Computed values

Crystal & Space group & Theory & Result \\
\hline
CsCO3 & P21/c & r2SCAN meta-GGA & electron mass (at 4° from c) 10 m_e; electron mass (along b) 14 m_e; electron mass (at 4° from the normal to the bc plane) 41 m_e \\
MnCr2TaO8 & Cmmm & r2SCAN+U & electron mass (along c) 0.91 m_e; electron mass (along b) 50 m_e \\